First-principles data

## Cd2SnGeO6 (R3)
HSE results
atomic volume: 12.1 Å3/atom

## GeSbS (P2221), carriers: electrons
HSE results
smallest HSE06 direct gap between the first and second conduction bands near the band edge (up to 5 eV): 0.17 eV

## (SF3)(BF4) (I222), (301) slab
r²SCAN+rVV10 results
surface energy γ: 0.07 J m-2

## LiAgCl2 (R-3m)
r²SCAN+rVV10 results
incompressibility: 43 GPa